Formula  Space group  Case  Method  Result
tetragonal IrPtW₂  No. 123  -  PBEsol  single-crystal elastic constant C13 230.5 GPa; single-crystal elastic constant C33 565.1 GPa; single-crystal elastic constant C44 223.5 GPa; VRH Poisson's ratio 0.268; polycrystalline longitudinal elastic wave velocity vl 5.321 km s⁻¹; S-wave velocity of the polycrystalline material 2.996 km s⁻¹
SrAg2Te2  I4/mmm  (100) surface, 8.4 Å film  LDA  ionization potential 3.89 eV